{"formula": "4H-SiC", "sg": "P63mc", "case": "vanadium (V, which isn't a vacancy) on Si's site next to interstitial H, 4H polytype, charge 0, spin 1, on the quasi-cubic site of Si, about Cs symmetry, nucleus: V with 1 H at 1.74 Å and 5 C at 1.97 to 2.54 Å, part of the defect and with the most spin", "xc": "DFT-HSE06", "remark": "transition-metal guests' couplings missed their lab check; the orbital term is left out, and may be large", "⁵¹V isotropic HFCC [MHz]": -102, "⁵¹V anisotropic hyperfine coupling constant b (A∥ = A_iso + 2b) [MHz]": 41.9}